* rhombohedral MgCdTe4 [R-3, No. 148], temperature: 900, doping: 19: r2SCAN with spin-orbit coupling conductivity effective mass m*c for 10¹⁹ cm⁻³ n-type doping at 900 K 1.92 m_0, peak thermoelectric power factor (PF) for electrons at 900 K with a constant relaxation time of 10 fs 18.7 μW/(cm K²), maximum n-type power factor along the best axis at 900 K (τ = 10 fs) 19.1 μW/(cm K²), hole conductivity effective mass at 900 K and a carrier concentration of 10¹⁹ cm⁻³ 0.62 m_0, maximum p-type power factor at 900 K (τ = 10 fs) 44.5 μW/(cm K²), (S²σ)_max for hole doping along the highest-PF axis (CRTA, τ = 10 fs, T = 900 K) 44.7 μW/(cm K²)